DFT results

According to HSE06, the potassium thallium zinc fluoride K2Tl2ZnF6 (C2/m) has a calculated minimum vertical gap between the valence and conduction bands of 4.95 eV, a calculated E_gap with SO coupling of 4.35 eV and a calculated spin-orbit-corrected direct band-gap energy of 4.71 eV. According to HSE06, the sodium aluminum fluoride Na5Al3F14 (P4/mnc) has a calculated minimum vertical gap between the valence and conduction bands of 9.21 eV and a calculated E_gap with SO coupling of 9.18 eV. At the r2SCAN level, KLu(SO4)2 (R-3) shows a calculated minimum vertical gap between the valence and conduction bands of 6.68 eV. At the r2SCAN+rVV10 level, C14H15NO2S (P-1) shows a calculated minimum vertical gap between the valence and conduction bands of 3.38 eV. According to HSE06, the thallium neptunium plutonium selenide Tl3Np3PuSe8 (R-3m) has a calculated minimum vertical gap between the valence and conduction bands of 0.63 eV. At the r2SCAN level, the barium copper ruthenium fluoride BaCuRuF7 (Cc) shows a calculated minimum vertical gap between the valence and conduction bands of 0.64 eV. At the HSE06 level, AlSiSe3 (P-31m) shows a calculated minimum vertical gap between the valence and conduction bands of 2.98 eV and a calculated E_gap with SO coupling of 2.51 eV. According to HSE06, the strontium carbide SrC2 (C2/m) has a calculated minimum vertical gap between the valence and conduction bands of 3.99 eV and a calculated E_gap with SO coupling of 3.71 eV. According to HSE06, the gadolinium aluminum oxide Gd3AlO6 (Cmc2_1) has a calculated minimum vertical gap between the valence and conduction bands of 5.99 eV. At the HSE06 level, the magnesium cadmium oxide MgCdO2 (R3m) shows a calculated minimum vertical gap between the valence and conduction bands of 2.17 eV and a calculated E_gap with SO coupling of 2.16 eV. At the r2SCAN+rVV10 level, Au2SeBr3 (P-1) shows a calculated minimum vertical gap between the valence and conduction bands of 0.45 eV and a calculated E_gap with SO coupling of 0.34 eV. At the HSE06 level, the magnesium zinc selenide MgZn3Se4 (I-42m) shows a calculated minimum vertical gap between the valence and conduction bands of 2.68 eV, a calculated E_gap with SO coupling of 2.54 eV and a calculated spin-orbit-corrected direct band-gap energy of 2.54 eV.